First-principles data

monoclinic AlB5N5P (No. 8) by PBE+D3(BJ) (remark: doubtful) → lattice constant c 10.38 Å
orthorhombic SnCuAg2 (No. 25), -0.5% uniaxial strain along [001] by TPSS → density of states within about 0.2 eV of the Fermi level 0.265 states/eV per atom
hexagonal ordered W0.25Mo0.75S2 (No. 187), +1.5% uniaxial strain along [11-20], other dimensions held by LDA → hole mass (harmonic mean over directions) 0.700 m_e
orthorhombic Al2Ni (No. 71) by PBEsol → density of states within about 0.2 eV of the Fermi level 0.269 states/eV per atom, mean Fermi velocity 7.738 10⁵ m/s
hexagonal close-packed elemental tantalum by r2SCAN (remark: doubtful) → mean Fermi velocity 4.632 10⁵ m/s
rhombohedral ordered In0.2Ga0.8P (No. 160), at 1.5 GPa by GFN1-xTB (tight binding) → volume 23 Å³ per atom
tetragonal CdSnO2 (No. 99) by SevenNet-l3i5 (machine-learned potential) (remark: doubtful: it includes the strain energy of another functional's geometry) → formation energy -1.0 eV per atom
cubic zinc telluride, -3% biaxial strain in the (110) plane, other dimensions held by PBE → mean distance to the nearest neighbour 2.616 Å, shortest distance from Te to its first shell of neighbours 2.616 Å, longest distance from Te to its first shell of neighbours 2.630 Å